Computed values

Within r²SCAN+rVV10, the reaction Ru(chd)(CO)3 → Ru(chd)(CO)2* + CO* (Ru(chd)(CO)3 = tricarbonyl(1,3-cyclohexadiene)ruthenium) at a full inhibitor layer of 3-hexyne (bound by hexyne → C6H9* + ½ H2; 2.7 per nm²), less one molecule per cell, on Cu(111) (clean surface) (simulation cell cross-section 1.48 nm²) (remark: the inhibitors move aside, over an unknown barrier) is found to have a QTAIM charge of the reacting Cu atom at the transition state of 0.05 e, a QTAIM charge of the reacting Ru atom at the transition state of 0.69 e and a QTAIM charge of the reacting C atom at the transition state of 0.61 e.